Calculated properties

orthorhombic BaCaSn intermetallic (Pnma) / optB86b-vdW / cell volume per atom: 36.9 Å³/atom
orthorhombic CoRu₃ intermetallic (Cmmm) / r2SCAN meta-GGA / cell volume per atom: 12.9 Å³/atom
tetragonal hafnium germanide (Hf₃Ge₂) (P4/mbm) / r2SCAN meta-GGA / cell volume per atom: 18.7 Å³/atom
monoclinic hafnium zirconium oxide (Hf₃ZrO) (Cm) / r2SCAN meta-GGA / cell volume per atom: 18.6 Å³/atom